1. 4H-SiC [P6₃mc], C-site Na (Na_C), 4H, C(h) site, q = +3, Na off-site in an interstitial-vacancy-like geometry, no phonon-carrier scattering, n_def = 1e20 cm⁻³: r2SCAN + T-matrix and Boltzmann transport (remark: this method missed its lab check on dopants that give free carriers; the defect's scattering is probably a little low) average inverse relaxation time for phonon-defect scattering at 2 THz (force-constant change ΔK only) 2.1 ns⁻¹, average inverse relaxation time for phonon-defect scattering at 3 THz (force-constant change ΔK only) 57 ns⁻¹, average inverse relaxation time for phonon-defect scattering at 4 THz (force-constant change ΔK only) 250 ns⁻¹, average inverse relaxation time for phonon-defect scattering at 6 THz (force-constant change ΔK only) 64 ns⁻¹, average inverse relaxation time for phonon-defect scattering at 8 THz (force-constant change ΔK only) 150 ns⁻¹, average inverse relaxation time for phonon-defect scattering at 12 THz (force-constant change ΔK only) 150 ns⁻¹
2. diamond (C), substitutional Co (Co_C), q = +1, n_def = 1 × 10²⁰ cm⁻³, no scattering by free carriers: HSE06 (partly with r2SCAN force constants) + T-matrix and Boltzmann transport (remark: the same calculation in r2SCAN missed its lab check on dopants that give free carriers; from a small supercell, whose images affect the defect strongly) average inverse relaxation time for phonon-defect scattering at 4 THz (force-constant change ΔK only) 0.15 ns⁻¹, average inverse relaxation time for phonon-defect scattering at 6 THz (force-constant change ΔK only) 0.80 ns⁻¹, average inverse relaxation time for phonon-defect scattering at 8 THz (force-constant change ΔK only) 2.8 ns⁻¹, average inverse relaxation time for phonon-defect scattering at 12 THz (force-constant change ΔK only) 43 ns⁻¹, average inverse relaxation time for phonon-defect scattering at 16 THz (force-constant change ΔK only) 150 ns⁻¹, average inverse relaxation time for phonon-defect scattering at 24 THz (force-constant change ΔK only) 95 ns⁻¹
3. diamond cubic Si, substitutional Sc (Sc_Si), charge state +1, off-center Sc, free-carrier scattering neglected, defect concentration 1×10²⁰ cm⁻³: HSE06 (partly with r2SCAN force constants) + T-matrix and Boltzmann transport (remark: the same calculation in r2SCAN missed its lab check on dopants that give free carriers; rough, as its electronic state depends on the k-points; rough, as it relaxed to another structure than r2SCAN's; that move may be an artifact of one k-point; rough, as its distortion may be an artifact of one k-point) average inverse relaxation time for phonon-defect scattering at 1 THz (force-constant change ΔK only) 0.88 ns⁻¹, average inverse relaxation time for phonon-defect scattering at 1.5 THz (force-constant change ΔK only) 6.1 ns⁻¹, average inverse relaxation time for phonon-defect scattering at 2 THz (force-constant change ΔK only) 69 ns⁻¹, average inverse relaxation time for phonon-defect scattering at 3 THz (force-constant change ΔK only) 210 ns⁻¹, average inverse relaxation time for phonon-defect scattering at 4 THz (force-constant change ΔK only) 230 ns⁻¹, average inverse relaxation time for phonon-defect scattering at 6 THz (force-constant change ΔK only) 170 ns⁻¹